First-principles data

We ran GGA-PBEsol on Na2PbCdCl6 (R3) (+0.5% uniaxial strain along [1-100]) and found that its lowest optical phonon at the zone centre (negative if imaginary) is 59.21 cm⁻¹, its mean electronic relative permittivity is 3.505 and its long-wavelength refractive index (mean over directions) is 1.872.
We ran r2SCAN+D3(BJ) on HfTi4S3Se7 (P3m1) and found that its formation energy is -1.42 eV/atom.
When NaSe (P63/mmc) is calculated with PBE0, the computed smallest direct gap is 2.114 eV.
We ran r²SCAN on La2CoRh2Ni (C2/m) and found that its lattice constant a is 8.910 Å, its lattice constant b is 5.501 Å, its lattice constant c is 5.138 Å, its density is 9.623 g/cm³, its mean distance to the nearest neighbour is 2.722 Å and its β of the conventional cell is 124.5 °.